1. P4/mmm FePt(001) on P63mc GaN(11-20): r²SCAN+rVV10 (remark: this method failed a lab check: work of separation) work of separation per unit area 2.36 J/m2
2. Ni2Si on ZnS(001): r²SCAN interfacial energy 1.47 J/m2
3. Ir (001)/MoO3 (100) stack: r²SCAN+rVV10 with HSE06 band edges Schottky barrier to the conduction band 0.380 eV
4. Ti2O (01-11) with an AuSn (10-10) overlayer: r²SCAN+rVV10 work of separation per unit area 2.09 J/m2, shortest film–substrate distance 2.71 Å, Φ(film) − Φ(substrate) 0.767 eV